First-principles data

## tetragonal lanthanum vanadate, palladium substitutional on vanadium, 1 of 6 replaced
WC results
remark: doubtful: it includes the strain energy of another functional's geometry
substitution energy: 10.99 eV

## Pt₂SSe₂Te in Pm, phosphorus substitutional on tellurium (site 2 of 2), 1 of 4 replaced
r²SCAN+D3(BJ) results
length of lattice vector a: 5.066 Å
cell parameter along the b axis: 3.748 Å
lattice parameter c: 12.98 Å
average distance from the dopant site to its 3 nearest neighbors: 2.393 Å
lattice volume change on a per-atom basis: -3.653 %

## Ti₂Ni₂GeSi(010) slab in Pmc2₁, 7.0 Å thick film
HISS results
remark: doubtful: it includes the strain energy of another functional's geometry
specific surface energy: 2.72 J/m2

## CrMnPd6 in P4/mmm, Cu substituting for Mn, 1 in 4
r²SCAN+rVV10 results
D(E) averaged from about 0.4 eV below to about 0.4 eV above E_F: 1.074 states/eV per atom
degree of spin polarisation around E_F: 22.22 %
net μ_spin per cell: 27.93 μ_B
largest local magnetic moment (spin contribution): 4.307 μ_B

## zinc aluminate spinel in Fd3̄m, scandium substitutional on aluminum, 1 of 16 replaced
DFT-HSE06 results
remark: doubtful: it includes the strain energy of another functional's geometry
substitution energy: -0.71 eV

## Sr₂Pt₃Zn₆(101̄0) slab in P6̄2m, 13.3 Å thick film
r²SCAN+SOC results
D(E) averaged from about 0.2 eV below to about 0.2 eV above E_F: 0.403 states/eV per atom

## Mg2MnI6 in P-31m
rVV10 results
average volume per atom: 34.2 Å^3/atom

## LaYFe2CGe2 in Cm
DFT-PBEsol results
length of lattice vector a: 10.78 Å
cell parameter along the b axis: 4.012 Å
lattice parameter c: 6.938 Å
calculated density: 7.084 g/cm³
average nearest-neighbor distance ⟨d_NN⟩: 2.179 Å
conventional unit-cell parameter β: 129.1 deg